First-principles data

| Crystal | System | Theory | Remark | Result |
|---|---|---|---|---|
| amorphous phase of In-Ga-Zn-O with 5:1:6 cation stoichiometry | Zn atom (bonded to 6 O; 3.68 Å from the defect) at an O vacancy (charge 0; the missing O was bonded to 1 In, 1 Ga and 2 Zn; nearest metals Ga at 1.4 Å, Zn at 1.6 Å, Zn at 1.7 Å, In at 2.7 Å and Zn at 3.3 Å) | DFT (r2SCAN) | such values missed their lab check; a learned potential made the glass | ⁶⁷Zn NMR quadrupolar coupling parameter C_Q -17.6 MHz; quadrupole asymmetry parameter η 0.84 |
| amorphous Ga-Zn oxide (Ga:Zn = 1:2) | Zn atom (bonded to 4 O; 3.25 Å from the defect) at an O vacancy (charge +2; the missing O was bonded to 1 Ga and 2 Zn; nearest metals Zn at 2.4 Å, Ga at 2.4 Å, Zn at 3.0 Å, Zn at 3.2 Å and Zn at 3.5 Å) | DFT (r2SCAN) | such values missed their lab check; a learned potential made the glass | ⁶⁷Zn NMR quadrupolar coupling parameter C_Q 17.2 MHz; quadrupole asymmetry parameter η 0.52 |
| amorphous oxide of In and Zn in the atomic ratio 1:1 | Zn atom (bonded to 4 O at 1.97 to 2.02 Å), pristine structure from quench run 6 | DFT (r2SCAN) | such values missed their lab check; a learned potential made the glass | ⁶⁷Zn NMR quadrupolar coupling parameter C_Q -8.5 MHz; quadrupole asymmetry parameter η 0.27 |
| amorphous Ga-Zn oxide (Ga:Zn = 2:1) | Zn atom (bonded to 4 O at 1.91 to 2.05 Å), defect-free, quenched sample 6 | DFT (r2SCAN) | such values missed their lab check; a learned potential made the glass | ⁶⁷Zn NMR quadrupolar coupling parameter C_Q 22.4 MHz; quadrupole asymmetry parameter η 0.80 |
| amorphous oxide of In and Zn in the atomic ratio 2:1 | Zn atom (bonded to 4 O; to 5 O without the defect; 2.87 Å from the defect) at interstitial H (charge -1; as H on metal; nearest metals In at 1.8 Å, In at 2.0 Å, Zn at 2.9 Å, Zn at 3.1 Å and In at 3.4 Å) | HSE06 on r2SCAN geometries | such values missed their lab check; a learned potential made the glass; usually not the lowest form at this charge; the sign means little, as η is near 1 | ⁶⁷Zn NMR quadrupolar coupling parameter C_Q -24.0 MHz |
| amorphous In-Ga-Zn oxide (In:Ga:Zn = 1:4:1) | Zn atom (neighbours O at 1.96, 2.04, 2.04, 2.07 and 2.25 Å; nearest metal Ga at 3.03 Å; 3.2 Å from the defect) at an O vacancy (charge +2; the missing O was bonded to 1 In, 2 Ga and 1 Zn; nearest metals In at 2.4 Å, Ga at 2.5 Å, Zn at 2.7 Å, Ga at 2.8 Å and Zn at 3.2 Å) | HSE06 on r2SCAN geometries | such values missed their lab check; a learned potential made the glass; includes a lasting rearrangement of the glass | ⁶⁷Zn NMR quadrupolar coupling parameter C_Q -11.2 MHz; quadrupole asymmetry parameter η 0.45 |
| amorphous In-Zn oxide (In:Zn = 1:3) | Zn atom (bonded to 4 O; 2.81 Å from the defect) at an O vacancy (charge +2; the missing O was bonded to 4 Zn; nearest metals Zn at 2.2 Å, Zn at 2.4 Å, Zn at 2.5 Å, Zn at 2.8 Å and Zn at 3.5 Å) | HSE06 on r2SCAN geometries | such values missed their lab check; a learned potential made the glass | ⁶⁷Zn NMR quadrupolar coupling parameter C_Q 35.2 MHz |
| amorphous oxide of Ga and Zn in the atomic ratio 1:5 | Zn atom (bonded to 5 O; to 4 O without the defect; 3.74 Å from the defect) at interstitial H (charge -1; as a hydroxyl; nearest metals Zn at 2.4 Å, Ga at 2.4 Å, Zn at 2.5 Å, Zn at 2.7 Å and Zn at 2.7 Å) | DFT (r2SCAN) | such values missed their lab check; a learned potential made the glass; metals trap two of the electrons, and in HSE06 such forms are almost never as stable as charge +1; includes a lasting rearrangement of the glass | ⁶⁷Zn NMR quadrupolar coupling parameter C_Q 16.0 MHz; quadrupole asymmetry parameter η 0.82 |